Computed values

formula, symmetry, method, remark, formation energy [eV/atom], experimental value
Na2AgAl3O6, No. 15, r2SCAN+D3(BJ), -, -2.57, -
CoI2, No. 123, PBE+D3(BJ), not the ground state, 0.17, "CoI2 (P-3m1): formation enthalpy -22.2 kcal/mol, or -0.321 eV/atom (298 K)"
NaBiTi2O6, No. 99, LDA, doubtful: it includes the strain energy of another functional's geometry, -2.72, -
Y4Bi2NbSbSe14, C2/m, SevenNet-0 (machine-learned potential), -, -0.96, -
ScInGa2O6, No. 146, LDA, -, -2.46, -
K3RbNa4Te4, P-43m, PET-OMat-S (machine-learned potential), -, -0.94, -
Sr2ScTaO6, R-3, AM05, doubtful: it includes the strain energy of another functional's geometry, -3.19, -
Cu2BC2, I4/mmm, SevenNet-l3i5 (machine-learned potential), doubtful: it relaxed to a cell whose proportions differ from the given one's by over 8%, 0.90, -